Simulation summary

Task: estimate the DFT-r2SCAN result for Sr2Cu4Ga3Sn (P-4m2).
Answer: density 6.44 g/cm³

Task: estimate the r²SCAN+U result for SrLa3NiCoO8 (Pm).
Answer: density 6.69 g/cm³

Q: What does DFT-r2SCAN give for Mg2RhAu (Fm-3m) (remark: elastically unstable)?
A: The density is 9.15 g/cm³.

Q: What does DFT-r2SCAN give for NaN3 (R-3m) (remark: elastically unstable)?
A: The density is 1.88 g/cm³.
Measurements on it find a density of 1.85 g/cm³ (298 K).

Q: What does DFT-r2SCAN give for MgTiSiO₅ (Cc, #9)?
A: The density is 3.37 g/cm³.

Task: estimate the DFT-r2SCAN result for SrCuSn₃ (Cmcm, #63).
Answer: density 6.46 g/cm³

Q: What does DFT-r2SCAN give for BaZn3ScGaO7 (P63mc)?
A: The density is 5.54 g/cm³.

Q: What does DFT-r2SCAN give for Hf2IrAu (P4/mmm) (remark: elastically unstable)?
A: The density is 16.9 g/cm³.

Q: What does DFT-r2SCAN give for Dy₂Fe₁₄Al₃ (R3̄m, #166)?
A: The density is 7.37 g/cm³.

Q: What does r²SCAN+rVV10 give for La₂Sb₂TeS (P4mm, #99)?
A: The density is 6.53 g/cm³.

Task: estimate the DFT-r2SCAN result for CuNiCr4Se8 (F-43m).
Answer: density 5.74 g/cm³

Q: What does DFT-r2SCAN give for Cs2CdP2O7 (Pnma)?
A: The density is 4.04 g/cm³.